cubic In4AsP3 (space group P-43m), nickel at an interstitial site, alloy with an ordered atomic arrangement
functional: hybrid DFT (HSE06)
remark: a lower state may be missing; this method missed its lab check
most positive stable charge: 1 e
lowest stable net charge: 0.00 e

Zn4SeS3 (space group P-43m), Sn on Zn's site, an ordered alloy
functional: r2SCAN with HSE06 band edges
most positive stable charge: 2 e
lowest stable net charge: 0.00 e